Simulation summary

1. 4H-SiC (space group P63mc), N on C's site next to a vacancy of C, on the hexagonal site of C and the quasi-cubic site of C, net spin 0 μB at charge +3 and 1 μB at charge +2, in a metastable form at charge +2: DD-r²SCAN (remark: the pair isn't bound at some charges; such barriers missed their lab check, and real ones can be far lower) Marcus activation energy for electron capture by the defect in charge state +3 1.16 eV, ΔEb for hole capture, q = +2 (classical, from potential energy curves along the configuration coordinate) 0.18 eV, Marcus barrier for valence-band hole capture by the +2 charge state 0.18 eV
2. diamond cubic Si, Au-N pair (AuSi–NSi), total magnetic moment 1 μB for q = +1 and 2 μB for q = 0: r²SCAN (remark: the spin is unsure; the carrier changes its orbital on the way; such barriers missed their lab check, and real ones can be far lower) Marcus activation energy for electron capture by the defect in charge state +1 1.75 eV, Marcus barrier for valence-band hole capture by the 0 charge state 0.00 eV
3. CaF2 (space group Fm-3m), O on F's site, net spin 0 μB at charge +1 and 1 μB at charge 0: DD-r²SCAN (remark: a lower electronic state was found; one vibration describes it poorly; the carrier changes its orbital on the way; such barriers missed their lab check, and real ones can be far lower) Marcus activation energy for electron capture by the defect in charge state +1 0.61 eV, Marcus barrier for valence-band hole capture by the 0 charge state 0.08 eV
4. InGaZnO₄ (space group #10), Sn-vacancy pair (SnGa–VGa), ordered cation arrangement, net magnetization 1 μB (q = +1), 2 μB (q = 0), local-minimum rather than ground-state structure for q = +1: DD-r²SCAN (remark: may be a broken-symmetry spin state; one charge is never the lowest (negative U); the spin is unsure; such barriers missed their lab check, and real ones can be far lower) Marcus barrier for valence-band hole capture by the 0 charge state 0.01 eV
5. h-BN (space group P63/mmc), interstitial H, net spin 1 μB at charge 0 and 0 μB at charge -1: HSE (remark: one charge is never the lowest (negative U); such barriers missed their lab check, and real ones can be far lower) Marcus activation energy for electron capture by the defect in charge state 0 1.13 eV
6. β-Si₃N₄ (space group #176), Si-H pair (Si_N–Hᵢ), nitrogen site having 3 silicon neighbours, mean distance 1.74 Å, excess of spin-up over spin-down worth 1 μB at charge +1 and 0 μB at charge 0: DD-r²SCAN (remark: one charge is never the lowest (negative U); such barriers missed their lab check, and real ones can be far lower) Marcus activation energy for electron capture by the defect in charge state +1 2.45 eV, Marcus barrier for valence-band hole capture by the 0 charge state 0.04 eV
7. rutile TiO2 (space group P42/mnm), Ga on Ti's site, net spin 1 μB at charge 0 and 0 μB at charge -1: HISS (remark: depends on the cell's size; from an extrapolated curve; such barriers missed their lab check, and real ones can be far lower) Marcus activation energy for electron capture by the defect in charge state 0 0.48 eV
8. polar orthorhombic HfO₂ (space group #29), C-for-O substitution (CO), oxygen site having 4 hafnium neighbours, mean distance 2.18 Å, excess of spin-up over spin-down worth 0 μB at charge +4 and 1 μB at charge +3, charge +3 relaxed to a metastable form: DD-r²SCAN (remark: it has rearranged away from the named sites; such barriers missed their lab check, and real ones can be far lower) Marcus activation energy for electron capture by the defect in charge state +4 0.08 eV, Marcus barrier for valence-band hole capture by the +3 charge state 2.11 eV
9. beta-Ga₂O₃ (space group #12), Cd-for-Ga substitution (CdGa), gallium site having 6 oxygen neighbours, mean distance 2.00 Å, excess of spin-up over spin-down worth 2 μB at charge +1 and 1 μB at charge 0: r²SCAN (remark: the host also self-traps holes; from an extrapolated curve; such barriers missed their lab check, and real ones can be far lower) Marcus barrier for valence-band hole capture by the 0 charge state 0.10 eV
10. bixbyite In₂O₃ (space group #206), Tc-for-In substitution (TcIn), indium site having 6 oxygen neighbours, mean distance 2.18 Å, excess of spin-up over spin-down worth 2 μB at charge +2 and 3 μB at charge +1, charge +2 relaxed to a metastable form: HSE (remark: the host also self-traps holes; such barriers missed their lab check, and real ones can be far lower) Marcus barrier for valence-band hole capture by the +1 charge state 0.00 eV
11. HfZrO₄ (space group #7), Sr-for-Hf substitution (SrHf), total magnetic moment 0 μB for q = 0 and 1 μB for q = -1: HSE (remark: a lower electronic state was found; one charge is never the lowest (negative U); the host also self-traps holes; from an extrapolated curve; such barriers missed their lab check, and real ones can be far lower) Marcus barrier for valence-band hole capture by the -1 charge state 0.28 eV
12. monoclinic ZrO₂ (space group #14), Se-for-O substitution (SeO), oxygen site having 3 zirconium neighbours, mean distance 2.09 Å, excess of spin-up over spin-down worth 0 μB at charge +8 and 1 μB at charge +7: HISS (remark: it has rearranged away from the named sites; one charge is never the lowest (negative U); an unsure charge correction; one vibration describes it poorly; such barriers missed their lab check, and real ones can be far lower) Marcus activation energy for electron capture by the defect in charge state +8 0.43 eV